Simulation summary

With r2SCAN, we obtain for the (0001) surface of Nb7Fe6 mu phase (remark: on the Nb side of (0001), next to Nb) a DFT-r2SCAN reaction barrier for H2O dissociation from the adsorbed molecular precursor of 0.25 eV, an E_FS(H2O dissociation, adjacent fragments, r²SCAN) of -2.79 eV and an E_TS(H2O dissociation, r²SCAN) of -0.589 eV.
With the study of adsorption in HSE06+D4 (starting from r2SCAN's structures), we obtain for the (10-10) surface of hexagonal Ti3GeN2 (P6_3/mmc) a H adsorption energy (HSE06+D4) of -0.18 eV, a HSE06-D4 adsorption energy of OH of -1.44 eV and a HSE06-D4 adsorption energy of H relative to that of OH of 1.25 eV.